Compound	System	Theory	Remark	Result
GaAs/Ge(110) heterojunction with Mg replacing an interfacial Ge atom	1.46×10¹⁴ cm⁻²	HSE06	-	ΔE vs. main interface site (Ge site, Ge interior) 0.42 eV; energy change on moving the impurity from the main interface site to a substitutional site in the first germanium atomic layer 0.00 eV
S in place of Si at the interface of SiO2 on Si(111), abrupt model	1.95×10¹⁴ per cm²	r2SCAN	another sort of site lies lower; energies inside the oxide are probably several eV too high; a lone dopant may differ; an idealized interface; this method failed its lab check	ΔE vs. main interface site (Si site, Si interior) 0.69 eV; relative energy ΔE (Si site, Si atomic layer 6, main interface site = 0) 0.66 eV; energy at the substitutional site in the third Si atomic layer relative to the main interface site 0.67 eV; energy at the substitutional site in the second Si atomic layer relative to the main interface site 0.00 eV; energy change on moving the impurity from the main interface site to a substitutional site in the first silicon atomic layer 0.85 eV; E(X_O, interface) − E(X, main interface site) -1.68 eV
Mo_Co at the CoSi2(001)/Si(001) interface with 0.5 ML Co	1.69×10¹⁴ cm⁻²	r2SCAN	another sort of site lies lower; the contact is strongly strained; a lone dopant may differ; an idealized interface; this method failed its lab check	energy of an interstitial in bulk Si relative to the main interface site 1.88 eV; energy of the Co-site substitutional defect in the first atomic layer on the CoSi2 side, relative to the primary interface site 0.00 eV; ΔE vs. main interface site (Co site, 3rd atomic layer of CoSi2) 0.19 eV; ΔE (interface interstitial minus main interface site) -1.27 eV; energy for Co-site substitution in the CoSi2 interior with respect to the main interfacial site 0.70 eV; energy of an interstitial in bulk CoSi2 relative to the main interface site -0.32 eV
S in place of Ge at the interface of NiGe(001) on Ge(001)	1.03×10¹⁴ per cm²	r2SCAN	the contact is strongly strained; an idealized interface; this method failed its lab check	substitutional impurity energy on the germanium site in the second atomic plane of NiGe, referenced to the principal interface site 0.00 eV; energy for Ge-site substitution in the NiGe interior with respect to the main interfacial site 0.90 eV
substitutional C impurity (Ge or Si site) at the Si0.75Ge0.25-on-Si(001) interface	1.69×10¹⁴ cm⁻²	r2SCAN	the alloy is an ordered stand-in	ΔE vs. main interface site (Si site, Si interior) 0.04 eV; relative energy ΔE (Si site, Si atomic layer 6, main interface site = 0) 0.04 eV; energy at the substitutional site in the third Si atomic layer relative to the main interface site 0.00 eV; energy at the substitutional site in the second Si atomic layer relative to the main interface site 0.00 eV; energy change on moving the impurity from the main interface site to a substitutional site in the first silicon atomic layer 0.03 eV; energy for Si-site substitution in the Si0.75Ge0.25 interior with respect to the main interfacial site 0.11 eV
Zn in place of Ge at the interface of GaAs on Ge(110)	1.46×10¹⁴ per cm²	r2SCAN	-	ΔE vs. main interface site (Ge site, Ge interior) 0.16 eV; ΔE vs. main interface site (substitutional, Ge atomic layer 4) 0.16 eV; energy at the substitutional site in the second Ge atomic layer relative to the main interface site 0.15 eV; energy change on moving the impurity from the main interface site to a substitutional site in the first germanium atomic layer 0.00 eV
Si(110)/NiSi2(110) heterointerface with Ge atoms occupying Si sites	1.59×10¹⁴ cm⁻²	HSE06	an idealized interface; the same calculation in r2SCAN failed its lab check	ΔE vs. main interface site (Si site, Si interior) 0.02 eV; energy at the substitutional site in the third Si atomic layer relative to the main interface site 0.02 eV; energy at the substitutional site in the second Si atomic layer relative to the main interface site 0.00 eV; energy for Si-site substitution in the NiSi2 interior with respect to the main interfacial site 0.38 eV
type-A NiSi2 contact on Si(111), NiSi2(111)∥Si(111), with S dopant atoms on interfacial Si sites	1.95×10¹⁴ cm⁻²	HSE06	a lone dopant may differ; an idealized interface; the same calculation in r2SCAN failed its lab check	ΔE vs. main interface site (Si site, Si interior) 0.77 eV; energy at the substitutional site in the third Si atomic layer relative to the main interface site 0.79 eV; energy of the Si-site substitutional defect in the first atomic layer on the NiSi2 side, relative to the primary interface site 0.00 eV; energy for Si-site substitution in the NiSi2 interior with respect to the main interfacial site 1.21 eV
Si(001)/PtSi(001) heterointerface with Sn atoms occupying Si sites	0.84×10¹⁴ cm⁻²	HSE06	an idealized interface; the same calculation in r2SCAN failed its lab check	ΔE vs. main interface site (Si site, Si interior) 0.84 eV; energy at the substitutional site in the third Si atomic layer relative to the main interface site 0.51 eV; energy change on moving the impurity from the main interface site to a substitutional site in the first silicon atomic layer 0.00 eV; energy for Si-site substitution in the PtSi interior with respect to the main interfacial site 1.02 eV
C54-TiSi2(111)/Si(001) interface with C substituted for Si	1.12×10¹⁴ cm⁻²	r2SCAN	another sort of site lies lower; a lone dopant may differ; an idealized interface; this method failed its lab check	E(X_Si, interface) − E(X, main interface site) 0.75 eV; energy difference between X_Si in bulk TiSi2 (C54) and the impurity at the main interface site (bulk minus interface) 2.71 eV; energy of the impurity on an interstitial site within the C54-phase TiSi2 interior, measured from the main interface site 2.02 eV
CoSi2/Si(001) contact with the sevenfold interface structure and S dopant atoms on interfacial Si sites	1.69×10¹⁴ cm⁻²	r2SCAN	another sort of site lies lower; the contact is strongly strained; a lone dopant may differ; an idealized interface; this method failed its lab check	substitutional impurity energy on the silicon site in the second atomic plane of CoSi2, referenced to the principal interface site 0.20 eV; energy for Co-site substitution in the CoSi2 interior with respect to the main interfacial site 0.58 eV; energy for Si-site substitution in the CoSi2 interior with respect to the main interfacial site 0.71 eV
N_Ge or N_Si at the SiO2/Si0.75Ge0.25(001) interface	1.66×10¹⁴ cm⁻²	r2SCAN	another sort of site lies lower; energies inside the oxide are probably several eV too high; a lone dopant may differ; an idealized interface; this method failed its lab check	energy for Ge-site substitution in the Si0.75Ge0.25 interior with respect to the main interfacial site 1.34 eV; energy of an interstitial in bulk Si0.75Ge0.25 relative to the main interface site 1.00 eV; energy for Si-site substitution in the Si0.75Ge0.25 interior with respect to the main interfacial site 1.39 eV; ΔE (replacing Ge in Si0.75Ge0.25 atomic layer 6, with respect to the main interface site) 1.36 eV; ΔE vs. main interface site (Ge site, 3rd atomic layer of Si0.75Ge0.25) 1.41 eV; substitutional impurity energy on the germanium site in the second atomic plane of Si0.75Ge0.25, referenced to the principal interface site 0.38 eV
W in place of Ni at the interface of NiSi(100) on Si(111)	1.3×10¹⁴ per cm²	r2SCAN	the contact is strongly strained; an idealized interface; this method failed its lab check	energy of an interstitial in bulk Si relative to the main interface site 3.22 eV; energy of the Ni-site substitutional defect in the first atomic layer on the NiSi side, relative to the primary interface site 0.54 eV; impurity energy on the Ni sublattice in the fourth atomic plane of NiSi, referenced to the principal interfacial site 0.00 eV; energy for Ni-site substitution in the NiSi interior with respect to the main interfacial site 0.72 eV
(0001)-oriented Er3Si5 contact on (111)-oriented silicon, with antimony substituted for silicon at the interface	1.3×10¹⁴ cm⁻²	r2SCAN	a lone dopant may differ; an idealized interface; this method failed its lab check	ΔE vs. main interface site (Si site, Si interior) 0.76 eV; relative energy ΔE (Si site, Si atomic layer 6, main interface site = 0) 0.74 eV; energy at the substitutional site in the third Si atomic layer relative to the main interface site 0.73 eV; energy at the substitutional site in the second Si atomic layer relative to the main interface site 0.57 eV; energy change on moving the impurity from the main interface site to a substitutional site in the first silicon atomic layer 0.05 eV; substitutional impurity energy on the silicon site in the second atomic plane of Er3Si5, referenced to the principal interface site 0.00 eV
N in place of Ge or Si at the interface of Ge on Si(110)	1.59×10¹⁴ per cm²	r2SCAN	another sort of site lies lower	energy of an interstitial in bulk Si relative to the main interface site -0.25 eV; ΔE vs. main interface site (Si site, Si interior) 0.17 eV; substitutional impurity energy in the fifth atomic plane of silicon, referenced to the principal interfacial site 0.17 eV; energy at the substitutional site in the third Si atomic layer relative to the main interface site 0.16 eV; ΔE (interface interstitial minus main interface site) -0.27 eV; energy at the substitutional site in the second Si atomic layer relative to the main interface site 0.10 eV
Cd in place of Al or Ga at the interface of Al0.25Ga0.75N on GaN(0001)	2.85×10¹⁴ per cm²	r2SCAN	-	energy for Ga-site substitution in the GaN interior with respect to the main interfacial site 0.02 eV; impurity energy on the gallium sublattice in the fifth atomic plane of GaN, referenced to the principal interfacial site 0.02 eV; ΔE vs. main interface site (Ga site, 3rd atomic layer of GaN) 0.02 eV; energy of the Ga-site substitutional defect in the first atomic layer on the GaN side, relative to the primary interface site 0.00 eV; substitutional impurity energy on the gallium site in the second atomic plane of Al0.25Ga0.75N, referenced to the principal interface site 0.01 eV; energy for Al-site substitution in the Al0.25Ga0.75N interior with respect to the main interfacial site 0.14 eV
(11-20)-oriented Sc3Si5 contact on (001)-oriented silicon, with tellurium substituted for silicon at the interface	1.12×10¹⁴ cm⁻²	r2SCAN	a lone dopant may differ; an idealized interface; this method failed its lab check	ΔE vs. main interface site (Si site, Si interior) 2.54 eV; energy at the substitutional site in the seventh Si atomic layer relative to the main interface site 2.39 eV; energy at the substitutional site in the third Si atomic layer relative to the main interface site 2.46 eV; energy change on moving the impurity from the main interface site to a substitutional site in the first silicon atomic layer 0.94 eV; E(X_Si, interface) − E(X, main interface site) 0.45 eV; energy of the Si-site substitutional defect in the first atomic layer on the Sc3Si5 side, relative to the primary interface site 0.43 eV
interfacial Cu_i in Si0.5Ge0.5/Si(001)	1.69×10¹⁴ cm⁻²	r2SCAN	another sort of site lies lower; the alloy is an ordered stand-in	energy of an interstitial in bulk Si relative to the main interface site 0.01 eV; ΔE (interface interstitial minus main interface site) 0.00 eV; substitutional impurity energy on the silicon site in the second atomic plane of Si0.5Ge0.5, referenced to the principal interface site 0.07 eV; energy of an interstitial in bulk Si0.5Ge0.5 relative to the main interface site 0.28 eV; energy for Si-site substitution in the Si0.5Ge0.5 interior with respect to the main interfacial site -0.01 eV
N substituting for O at the Pt(110)/β-Ga2O3(100) interface	1.89×10¹⁴ cm⁻²	HSE06	a nearly equal site gives another shift; an idealized interface; the same calculation in r2SCAN failed its lab check on Si and Ge	relative energy of the substitutional impurity on the O site in the 5th atomic layer of β-Ga2O3 (main interface site = 0) 1.48 eV; relative energy of the impurity substituting for O in the first β-Ga2O3 atomic layer, referenced to the main interface site 0.00 eV
(0001)-oriented Y3Si5 contact on (111)-oriented silicon, with arsenic substituted for silicon at the interface	1.3×10¹⁴ cm⁻²	HSE06	a lone dopant may differ; an idealized interface; the same calculation in r2SCAN failed its lab check	ΔE vs. main interface site (Si site, Si interior) 0.87 eV; energy at the substitutional site in the third Si atomic layer relative to the main interface site 0.78 eV; substitutional impurity energy on the silicon site in the second atomic plane of Y3Si5, referenced to the principal interface site 0.00 eV; energy for Si-site substitution in the Y3Si5 interior with respect to the main interfacial site -0.56 eV
Cd_Al or Cd_Ga at the AlN/GaN(0001) interface	2.85×10¹⁴ cm⁻²	HSE06	-	energy for Ga-site substitution in the GaN interior with respect to the main interfacial site 0.03 eV; energy of the Ga-site substitutional defect in the first atomic layer on the GaN side, relative to the primary interface site 0.01 eV; substitutional impurity energy on the aluminum site in the second atomic plane of AlN, referenced to the principal interface site 0.00 eV; energy for Al-site substitution in the AlN interior with respect to the main interfacial site 0.11 eV
Pt-doped TiC(111)/4H-SiC(0001) interface (Pt on Ti site)	3.05×10¹⁴ cm⁻²	r2SCAN	a lone dopant may differ; an idealized interface; this method failed its lab check on Si and Ge	energy of the Ti-site substitutional defect in the first atomic layer on the TiC side, relative to the primary interface site 0.00 eV; energy for Ti-site substitution in the TiC interior with respect to the main interfacial site 2.07 eV
interfacial H_i in Si0.5Ge0.5/Si(110)	1.19×10¹⁴ cm⁻²	r2SCAN	the alloy is an ordered stand-in	energy of an interstitial in bulk Si relative to the main interface site -0.01 eV; ΔE (interface interstitial minus main interface site) 0.00 eV; energy of an interstitial in bulk Si0.5Ge0.5 relative to the main interface site 0.03 eV
W substituting for Ti at the C54-TiSi2(311)/Si(111) interface	1.3×10¹⁴ cm⁻²	HSE06	a nearly equal site gives another shift; the contact is strongly strained; an idealized interface; the same calculation in r2SCAN failed its lab check	energy change on moving the impurity from the main interface site to a substitutional Ti site in the second atomic plane of C54-TiSi2 0.00 eV; energy difference between X_Ti in bulk TiSi2 (C54) and the impurity at the main interface site (bulk minus interface) -0.16 eV
(010)-oriented ScSi contact on (001)-oriented silicon, with aluminum substituted for silicon at the interface	1.69×10¹⁴ cm⁻²	HSE06	a nearly equal site gives another shift; a lone dopant may differ; an idealized interface; the same calculation in r2SCAN failed its lab check	ΔE vs. main interface site (Si site, Si interior) 1.29 eV; energy at the substitutional site in the third Si atomic layer relative to the main interface site 0.05 eV; energy at the substitutional site in the second Si atomic layer relative to the main interface site 0.00 eV; energy for Si-site substitution in the ScSi interior with respect to the main interfacial site 0.98 eV
C in place of Ge or Si at the interface of Si0.5Ge0.5 on Ge(001)	1.55×10¹⁴ per cm²	HSE06	the alloy is an ordered stand-in	ΔE vs. main interface site (Ge site, Ge interior) 0.21 eV; substitutional impurity energy on the germanium site in the second atomic plane of Si0.5Ge0.5, referenced to the principal interface site 0.07 eV; substitutional impurity energy on the silicon site in the second atomic plane of Si0.5Ge0.5, referenced to the principal interface site 0.00 eV; energy for Ge-site substitution in the Si0.5Ge0.5 interior with respect to the main interfacial site 0.05 eV
C in place of Ge or Si at the interface of Ge on Si(111)	1.95×10¹⁴ per cm²	r2SCAN	-	ΔE vs. main interface site (Si site, Si interior) 0.03 eV; relative energy ΔE (Si site, Si atomic layer 6, main interface site = 0) 0.02 eV; energy at the substitutional site in the third Si atomic layer relative to the main interface site 0.02 eV; energy at the substitutional site in the second Si atomic layer relative to the main interface site 0.00 eV; energy change on moving the impurity from the main interface site to a substitutional site in the first silicon atomic layer 0.24 eV; energy change on moving the impurity from the main interface site to a substitutional site in the first germanium atomic layer 0.00 eV
Pb substituting for Ge or Si at the Ge/Si(111) heterointerface	1.95×10¹⁴ cm⁻²	r2SCAN	-	ΔE vs. main interface site (Ge site, Ge interior) 0.10 eV
CoSi2/Si(001) contact with the sevenfold interface structure and As dopant atoms on interfacial Si sites	1.69×10¹⁴ cm⁻²	r2SCAN	the contact is strongly strained; an idealized interface; this method failed its lab check	ΔE vs. main interface site (Si site, Si interior) 0.53 eV; energy at the substitutional site in the seventh Si atomic layer relative to the main interface site 0.39 eV; energy at the substitutional site in the third Si atomic layer relative to the main interface site 0.00 eV; energy at the substitutional site in the second Si atomic layer relative to the main interface site 0.19 eV; energy change on moving the impurity from the main interface site to a substitutional site in the first silicon atomic layer 0.20 eV; energy for Si-site substitution in the CoSi2 interior with respect to the main interfacial site 0.76 eV
Ge_Si substitutional defect at the Si(111)/C49-TiSi2(131) interface	1.3×10¹⁴ cm⁻²	r2SCAN	an idealized interface; this method failed its lab check	ΔE vs. main interface site (Si site, Si interior) 0.07 eV; relative energy ΔE (Si site, Si atomic layer 6, main interface site = 0) 0.06 eV; energy at the substitutional site in the third Si atomic layer relative to the main interface site 0.03 eV; energy change on moving the impurity from the main interface site to a substitutional site in the first silicon atomic layer 0.00 eV; relative energy of the impurity substituting for Si in the first C49-TiSi2 atomic layer, referenced to the main interface site 0.03 eV; segregation-profile energy at the Si site in the bulk-like region of C49-TiSi2, zero at the main interface site 0.37 eV
Bi substituting for Ge or Si at the Ge/Si(110) heterointerface	1.59×10¹⁴ cm⁻²	HSE06	-	ΔE vs. main interface site (Si site, Si interior) 0.02 eV; energy change on moving the impurity from the main interface site to a substitutional site in the first germanium atomic layer 0.04 eV; energy at the substitutional site in the second Ge atomic layer relative to the main interface site 0.00 eV; ΔE vs. main interface site (Ge site, Ge interior) -0.03 eV
GeO2/Ge(001) heterojunction with B replacing an interfacial Ge atom	1.55×10¹⁴ cm⁻²	r2SCAN	energies inside the insulator are largely the cost of charging the slab; a lone dopant may differ; an idealized interface; this method failed its lab check	ΔE vs. main interface site (Ge site, Ge interior) 2.43 eV; relative energy ΔE (Ge site, Ge atomic layer 6, main interface site = 0) 2.38 eV; energy at the substitutional site in the third Ge atomic layer relative to the main interface site 2.37 eV; energy change on moving the impurity from the main interface site to a substitutional site in the first germanium atomic layer 0.65 eV; E(X_Ge, interface) − E(X, main interface site) 0.00 eV; energy for Ge-site substitution in the GeO2 interior with respect to the main interfacial site 1.54 eV